Relaxed structures from a DFT study of Ti on Ga's site at the As core of the Lomer edge dislocation in GaAs (F-43m)

They can include metastable forms and reference structures, such as a clean host or a free molecule. Learned potentials proposed many of the starting structures, and made any amorphous part.

The defect in the dipole's cell (As280Ga279Ti, net moment 1 μB), relaxed in r2SCAN:
560
Lattice="19.9079 -20.1493 -2.0116 19.9108 20.1493 1.9971 0 0 16.0337" pbc="T T T"
Ga 19.953 -18.002 -0.008
As 22.046 -16.565 -0.009
As 18.079 -16.506 -0.008
Ga 24.429 -12.287 -0.01
Ga 20.44 -12.249 -0.008
Ga 16.544 -12.142 -0.007
Ga 12.631 -11.979 -0.005
As 26.509 -10.889 -0.012
As 18.531 -10.755 -0.007
As 22.453 -10.813 -0.009
As 10.615 -10.674 -0.004
As 14.637 -10.678 -0.006
Ga 8.633 -6.676 -0.003
Ga 12.597 -6.675 -0.005
Ga 16.496 -6.565 -0.006
Ga 20.365 -6.478 -0.009
Ga 24.377 -6.469 -0.009
Ga 28.466 -6.396 -0.013
Ga 32.584 -6.396 -0.014
As 10.614 -5.362 -0.004
As 6.728 -5.225 -0.003
As 14.502 -5.225 -0.005
As 18.353 -5.038 -0.008
As 22.315 -5.029 -0.009
As 26.356 -4.976 -0.006
As 34.694 -4.976 -0.009
As 30.525 -4.892 0.048
Ga 9.398 -1.239 -0.005
Ga 11.832 -1.24 -0.004
Ga 5.555 -0.823 -0.002
Ga 15.674 -0.823 -0.007
Ga 1.546 -0.743 -0.002
Ga 19.685 -0.743 -0.009
Ga 23.714 -0.697 -0.012
Ga 37.336 -0.696 -0.017
Ga 27.767 -0.6 -0.013
Ga 33.282 -0.601 -0.015
As 19.562 -19.403 1.997
Ga 18.293 -15.092 1.998
Ga 22.258 -15.142 1.996
As 20.33 -13.672 1.996
As 24.346 -13.739 1.994
As 16.476 -13.519 1.998
Ga 18.529 -9.361 1.997
Ga 22.453 -9.368 1.995
Ga 26.495 -9.402 1.993
Ga 10.615 -9.332 2
Ga 14.626 -9.333 1.998
As 8.606 -8.017 2.001
As 12.623 -8.017 1.999
As 16.577 -7.934 1.998
As 20.469 -7.901 1.996
As 24.462 -7.931 1.994
As 28.506 -7.891 1.993
Ga 10.615 -4.03 2
Ga 6.846 -3.864 2.001
Ga 14.385 -3.865 1.999
Ga 18.155 -3.627 1.996
Ga 22.116 -3.6 1.995
Ga 26.185 -3.511 1.994
Ga 34.864 -3.511 1.991
Ti 30.524 -3.223 1.994
As 8.791 -2.512 2
As 12.439 -2.513 2
As 5.123 -2.215 2.002
As 16.107 -2.214 1.997
As 20.04 -2.148 1.997
As 24.035 -2.115 1.995
As 37.014 -2.115 1.99
As 28.161 -1.981 1.994
As 32.889 -1.981 1.992
Ga 8.183 1.909 2.001
Ga 13.048 1.909 1.998
Ga 4.055 2.097 2.003
Ga 17.176 2.097 1.997
Ga 21.187 2.147 1.996
Ga 25.12 2.216 1.996
Ga 35.932 2.217 1.99
Ga 28.797 2.678 1.993
Ga 32.258 2.68 1.992
As 10.615 3.106 2
As 6.241 3.466 2.001
As 14.991 3.466 1.998
As 19.094 3.584 1.997
As 23.061 3.641 1.996
As 26.773 3.93 1.994
As 34.28 3.933 1.991
As 30.527 4.278 1.993
Ga 8.599 7.715 2
Ga 12.634 7.714 1.999
Ga 16.712 7.862 1.997
Ga 20.702 7.899 1.996
Ga 24.597 8.006 1.995
Ga 28.511 8.17 1.994
As 10.616 9.237 1.999
As 14.632 9.26 1.998
As 18.688 9.335 1.998
As 22.61 9.394 1.995
As 26.503 9.47 1.994
Ga 24.645 13.584 1.994
Ga 16.765 13.68 2
Ga 20.776 13.671 1.997
As 18.826 15.12 1.997
As 22.788 15.11 1.996
As 30.525 -4.892 3.938
Ga 19.952 -18.003 4.002
As 22.045 -16.566 4
As 18.079 -16.507 4.003
Ga 24.43 -12.287 3.999
Ga 20.44 -12.249 4.001
Ga 16.544 -12.142 4.002
Ga 12.63 -11.979 4.003
As 26.509 -10.889 3.999
As 18.531 -10.755 4.002
As 22.453 -10.813 3.999
As 10.615 -10.674 4.004
As 14.637 -10.678 4.002
Ga 8.633 -6.676 4.005
Ga 12.597 -6.675 4.003
Ga 16.496 -6.565 4.002
Ga 20.365 -6.477 4
Ga 24.377 -6.469 3.997
Ga 28.466 -6.396 3.998
Ga 32.585 -6.397 3.998
As 10.615 -5.362 4.004
As 6.728 -5.225 4.005
As 14.503 -5.225 4.003
As 18.353 -5.038 4.001
As 22.315 -5.029 4
As 26.355 -4.976 3.994
As 34.694 -4.976 3.991
Ga 9.398 -1.239 4.004
Ga 11.833 -1.24 4.004
Ga 5.555 -0.823 4.007
Ga 15.675 -0.823 4.002
Ga 1.546 -0.743 4.008
Ga 19.685 -0.743 4.002
Ga 23.714 -0.697 4.002
Ga 37.336 -0.696 3.997
Ga 27.767 -0.6 4
Ga 33.283 -0.601 3.998
As 7.751 0.528 4.006
As 13.48 0.529 4.003
As 3.68 0.694 4.008
As 17.55 0.694 4.001
As 21.577 0.746 4.001
As 25.597 0.832 4.006
As 35.453 0.834 4
As 29.281 1.336 3.997
As 31.776 1.339 3.996
Ga 10.616 4.631 4.004
Ga 6.402 4.908 4.006
Ga 14.83 4.908 4.003
Ga 18.883 5.007 4.002
Ga 22.848 5.056 4.001
Ga 26.681 5.304 3.998
Ga 34.372 5.306 3.996
Ga 30.527 5.577 3.997
As 8.581 6.211 4.005
As 12.651 6.211 4.004
As 16.795 6.409 4.002
As 20.811 6.477 4.001
As 24.666 6.629 3.999
As 28.516 6.836 3.998
As 32.536 6.837 3.996
Ga 10.617 10.74 4.004
Ga 14.647 10.747 4.003
Ga 18.689 10.781 4.002
Ga 22.613 10.788 4
Ga 26.515 10.815 3.999
As 16.679 12.217 4.003
As 20.672 12.248 4.001
As 24.564 12.215 3.999
As 12.635 12.258 4.004
Ga 19.026 16.55 4.002
Ga 22.986 16.523 4
As 21.101 18.002 4
As 19.555 -19.405 6.005
Ga 18.293 -15.093 6.007
Ga 22.257 -15.142 6.005
As 20.33 -13.672 6.005
As 24.346 -13.739 6.004
As 16.476 -13.519 6.007
Ga 18.529 -9.361 6.006
Ga 22.454 -9.367 6.003
Ga 26.496 -9.4 6.003
Ga 10.615 -9.332 6.008
Ga 14.626 -9.333 6.007
As 8.606 -8.017 6.009
As 12.623 -8.016 6.007
As 16.577 -7.934 6.007
As 20.469 -7.901 6.005
As 24.463 -7.93 6.002
As 28.506 -7.886 6.004
Ga 10.615 -4.03 6.008
Ga 6.846 -3.864 6.009
Ga 14.386 -3.864 6.008
Ga 18.158 -3.626 6.005
Ga 22.127 -3.597 6.003
Ga 26.218 -3.522 5.998
Ga 34.832 -3.522 5.996
Ga 30.525 -3.366 5.962
As 8.791 -2.512 6.008
As 12.439 -2.514 6.009
As 5.121 -2.215 6.011
As 16.109 -2.214 6.006
As 20.046 -2.149 6.005
As 24.055 -2.118 6.003
As 36.994 -2.118 5.998
As 28.214 -2.02 5.99
As 32.836 -2.02 5.988
Ga 8.183 1.909 6.01
Ga 13.049 1.909 6.007
Ga 4.055 2.097 6.012
Ga 17.177 2.097 6.006
Ga 21.188 2.146 6.006
Ga 25.121 2.213 6.012
Ga 35.931 2.215 6.007
Ga 28.795 2.679 5.998
Ga 32.259 2.681 5.997
As 10.615 3.106 6.009
As 6.24 3.466 6.01
As 14.991 3.466 6.007
As 19.095 3.583 6.006
As 23.062 3.641 6.007
As 26.771 3.931 6.003
As 34.282 3.933 6.001
As 30.526 4.278 6.002
Ga 8.599 7.715 6.01
Ga 12.634 7.714 6.009
Ga 16.712 7.862 6.007
Ga 20.702 7.899 6.006
Ga 24.597 8.006 6.003
Ga 28.511 8.17 6.002
As 10.617 9.237 6.009
As 14.632 9.26 6.009
As 18.689 9.335 6.006
As 22.611 9.394 6.004
As 26.504 9.469 6.003
Ga 24.646 13.584 6.003
Ga 16.765 13.68 6.006
Ga 20.776 13.671 6.005
As 18.826 15.12 6.006
As 22.788 15.11 6.004
Ga 19.949 -18.004 8.009
As 22.043 -16.567 8.008
As 18.073 -16.512 8.009
Ga 24.431 -12.285 8.008
Ga 20.44 -12.248 8.009
Ga 16.544 -12.141 8.01
Ga 12.63 -11.978 8.012
As 26.51 -10.886 8.008
As 18.531 -10.755 8.01
As 22.454 -10.812 8.008
As 10.615 -10.673 8.012
As 14.637 -10.678 8.011
Ga 8.633 -6.676 8.014
Ga 12.597 -6.675 8.011
Ga 16.497 -6.565 8.011
Ga 20.367 -6.476 8.008
Ga 24.377 -6.469 8.006
Ga 28.467 -6.379 8
Ga 32.583 -6.379 8
As 10.615 -5.362 8.012
As 6.727 -5.225 8.013
As 14.503 -5.225 8.012
As 18.354 -5.038 8.009
As 22.317 -5.028 8.008
As 26.355 -4.975 8.005
As 34.694 -4.976 8.002
As 30.525 -4.852 7.989
Ga 9.399 -1.239 8.012
Ga 11.833 -1.239 8.013
Ga 5.553 -0.824 8.015
Ga 15.677 -0.823 8.01
Ga 1.541 -0.743 8.016
Ga 19.69 -0.743 8.009
Ga 23.727 -0.699 8.008
Ga 37.324 -0.699 8.003
Ga 27.821 -0.623 8.002
Ga 33.23 -0.624 8
As 7.749 0.528 8.014
As 13.481 0.528 8.011
As 3.677 0.693 8.016
As 17.553 0.694 8.009
As 21.585 0.744 8.009
As 25.621 0.816 8.008
As 35.43 0.818 8.003
As 29.284 1.342 8.004
As 31.771 1.344 8.003
Ga 10.616 4.631 8.013
Ga 6.402 4.908 8.015
Ga 14.831 4.908 8.012
Ga 18.884 5.007 8.011
Ga 22.849 5.055 8.011
Ga 26.681 5.304 8.007
Ga 34.372 5.306 8.004
Ga 30.527 5.577 8.006
As 8.581 6.211 8.014
As 12.651 6.211 8.013
As 16.795 6.41 8.012
As 20.812 6.477 8.01
As 24.666 6.629 8.008
As 28.517 6.836 8.007
As 32.535 6.837 8.005
Ga 10.617 10.742 8.012
Ga 14.646 10.749 8.013
Ga 18.688 10.782 8.01
Ga 22.613 10.788 8.008
Ga 26.515 10.815 8.007
As 16.679 12.219 8.01
As 20.672 12.248 8.009
As 24.564 12.215 8.007
As 12.636 12.263 8.015
Ga 22.983 16.523 8.009
Ga 19.014 16.553 8.01
As 21.095 18 8.009
As 19.554 -19.405 10.013
Ga 18.293 -15.093 10.011
Ga 22.257 -15.142 10.011
As 20.33 -13.672 10.012
As 24.345 -13.739 10.011
As 16.476 -13.519 10.014
Ga 18.529 -9.361 10.014
Ga 22.454 -9.367 10.012
Ga 26.5 -9.393 10.01
Ga 10.615 -9.332 10.017
Ga 14.626 -9.333 10.015
As 8.606 -8.017 10.018
As 12.623 -8.016 10.016
As 16.578 -7.933 10.015
As 20.47 -7.9 10.013
As 24.463 -7.929 10.011
As 28.513 -7.872 10.01
Ga 10.615 -4.03 10.017
Ga 6.845 -3.864 10.018
Ga 14.386 -3.864 10.016
Ga 18.159 -3.626 10.013
Ga 22.13 -3.597 10.012
Ga 26.221 -3.521 10.011
Ga 34.83 -3.522 10.008
Ga 30.525 -3.358 10.009
As 8.791 -2.512 10.016
As 12.439 -2.514 10.017
As 5.121 -2.215 10.019
As 16.11 -2.215 10.014
As 20.048 -2.149 10.013
As 24.058 -2.119 10.012
As 36.991 -2.119 10.007
As 28.222 -2.024 10.01
As 32.828 -2.024 10.008
Ga 8.182 1.908 10.018
Ga 13.049 1.908 10.015
Ga 4.053 2.097 10.02
Ga 17.179 2.097 10.014
Ga 21.191 2.145 10.013
Ga 25.129 2.205 10.012
Ga 35.923 2.206 10.007
Ga 28.794 2.678 10.01
Ga 32.26 2.679 10.009
As 10.615 3.105 10.017
As 6.239 3.466 10.018
As 14.992 3.465 10.015
As 19.097 3.582 10.014
As 23.067 3.636 10.013
As 26.771 3.93 10.011
As 34.281 3.932 10.008
As 30.526 4.275 10.009
Ga 8.6 7.716 10.018
Ga 12.633 7.716 10.017
Ga 16.711 7.863 10.016
Ga 20.701 7.9 10.013
Ga 24.597 8.006 10.012
Ga 28.511 8.17 10.01
As 10.617 9.241 10.018
As 14.631 9.262 10.018
As 18.688 9.336 10.014
As 22.61 9.394 10.012
As 26.504 9.47 10.011
Ga 24.645 13.584 10.011
Ga 16.765 13.679 10.015
Ga 20.775 13.672 10.014
As 18.824 15.121 10.014
As 22.787 15.11 10.013
Ga 19.952 -18.003 12.015
As 22.045 -16.566 12.016
As 18.078 -16.507 12.015
Ga 24.43 -12.285 12.014
Ga 20.44 -12.249 12.016
Ga 16.544 -12.142 12.018
Ga 12.63 -11.978 12.019
As 26.51 -10.887 12.012
As 18.531 -10.755 12.018
As 22.453 -10.812 12.016
As 10.615 -10.674 12.021
As 14.637 -10.678 12.019
Ga 8.633 -6.676 12.022
Ga 12.597 -6.675 12.02
Ga 16.497 -6.565 12.019
Ga 20.367 -6.476 12.017
Ga 24.377 -6.469 12.016
Ga 28.467 -6.379 12.019
Ga 32.583 -6.379 12.018
As 10.614 -5.362 12.021
As 6.727 -5.225 12.022
As 14.503 -5.225 12.02
As 18.354 -5.038 12.018
As 22.317 -5.028 12.017
As 26.355 -4.975 12.016
As 34.694 -4.976 12.014
As 30.525 -4.852 12.029
Ga 9.398 -1.239 12.021
Ga 11.832 -1.239 12.021
Ga 5.553 -0.824 12.023
Ga 15.677 -0.823 12.018
Ga 1.541 -0.743 12.024
Ga 19.69 -0.743 12.017
Ga 23.727 -0.699 12.016
Ga 37.323 -0.699 12.011
Ga 27.821 -0.624 12.019
Ga 33.23 -0.624 12.017
As 7.749 0.528 12.023
As 13.481 0.528 12.019
As 3.677 0.693 12.024
As 17.553 0.694 12.017
As 21.585 0.744 12.017
As 25.621 0.816 12.016
As 35.43 0.818 12.011
As 29.283 1.342 12.016
As 31.771 1.344 12.015
Ga 10.616 4.631 12.021
Ga 6.402 4.908 12.022
Ga 14.83 4.908 12.019
Ga 18.884 5.006 12.018
Ga 22.848 5.055 12.015
Ga 26.681 5.304 12.015
Ga 34.371 5.306 12.012
Ga 30.526 5.576 12.013
As 8.581 6.211 12.021
As 12.651 6.211 12.02
As 16.795 6.409 12.019
As 20.811 6.477 12.017
As 24.666 6.629 12.015
As 28.517 6.836 12.014
As 32.535 6.837 12.012
Ga 10.617 10.748 12.021
Ga 14.642 10.756 12.02
Ga 18.688 10.781 12.019
Ga 22.612 10.788 12.016
Ga 26.515 10.815 12.016
As 16.678 12.22 12.019
As 20.671 12.248 12.018
As 24.564 12.215 12.016
As 12.628 12.277 12.02
Ga 22.982 16.523 12.017
Ga 19.012 16.552 12.018
As 21.094 18 12.017
As 19.562 -19.403 14.021
Ga 18.293 -15.092 14.02
Ga 22.258 -15.142 14.02
As 20.33 -13.672 14.021
As 24.346 -13.739 14.018
As 16.476 -13.519 14.023
Ga 18.529 -9.361 14.022
Ga 22.453 -9.367 14.02
Ga 26.496 -9.4 14.017
Ga 10.615 -9.332 14.025
Ga 14.626 -9.333 14.023
As 8.606 -8.017 14.026
As 12.623 -8.017 14.024
As 16.577 -7.934 14.023
As 20.469 -7.901 14.021
As 24.463 -7.93 14.02
As 28.506 -7.886 14.016
Ga 10.615 -4.03 14.025
Ga 6.845 -3.864 14.026
Ga 14.386 -3.864 14.024
Ga 18.158 -3.626 14.022
Ga 22.127 -3.597 14.021
Ga 26.218 -3.522 14.023
Ga 34.832 -3.522 14.021
As 8.791 -2.512 14.025
As 12.439 -2.514 14.025
As 5.121 -2.215 14.028
As 16.109 -2.215 14.023
As 20.046 -2.149 14.022
As 24.055 -2.118 14.021
As 36.995 -2.118 14.016
As 28.214 -2.02 14.03
As 32.836 -2.021 14.028
Ga 8.183 1.908 14.026
Ga 13.048 1.908 14.023
Ga 4.054 2.097 14.028
Ga 17.177 2.097 14.021
Ga 21.188 2.146 14.02
Ga 25.121 2.213 14.012
Ga 35.931 2.214 14.007
Ga 28.795 2.679 14.023
Ga 32.259 2.681 14.021
As 10.615 3.105 14.025
As 6.24 3.466 14.026
As 14.991 3.465 14.023
As 19.095 3.583 14.022
As 23.062 3.641 14.018
As 26.771 3.931 14.019
As 34.282 3.933 14.016
As 30.526 4.278 14.017
Ga 8.6 7.716 14.025
Ga 12.633 7.716 14.024
Ga 16.711 7.863 14.022
Ga 20.702 7.9 14.021
Ga 24.597 8.006 14.02
Ga 28.511 8.17 14.018
As 10.616 9.241 14.024
As 14.631 9.262 14.022
As 18.688 9.336 14.023
As 22.61 9.394 14.02
As 26.503 9.469 14.019
Ga 24.645 13.584 14.02
Ga 16.765 13.679 14.024
Ga 20.774 13.672 14.022
As 18.824 15.121 14.023
As 22.787 15.11 14.021
Ga 30.525 -3.368 14.058
As 7.75 0.528 16.031
As 13.479 0.528 16.028
As 3.68 0.694 16.032
As 17.55 0.694 16.026
As 21.577 0.746 16.025
As 25.597 0.832 16.019
As 35.453 0.834 16.014
As 29.28 1.336 16.023
As 31.776 1.339 16.022
Ga 10.616 4.631 16.029
Ga 6.402 4.909 16.03
Ga 14.83 4.908 16.027
Ga 18.883 5.007 16.026
Ga 22.848 5.055 16.024
Ga 26.68 5.304 16.023
Ga 34.372 5.306 16.02
Ga 30.526 5.577 16.022
As 8.581 6.211 16.029
As 12.651 6.211 16.028
As 16.794 6.41 16.026
As 20.811 6.477 16.025
As 24.665 6.629 16.024
As 28.516 6.836 16.023
As 32.536 6.837 16.021
Ga 10.617 10.742 16.03
Ga 14.646 10.749 16.027
Ga 18.688 10.781 16.027
Ga 22.613 10.788 16.024
Ga 26.515 10.815 16.024
As 16.679 12.219 16.028
As 20.672 12.248 16.026
As 24.564 12.215 16.024
As 12.635 12.263 16.026
Ga 22.983 16.523 16.025
Ga 19.015 16.552 16.027
As 21.095 18 16.025
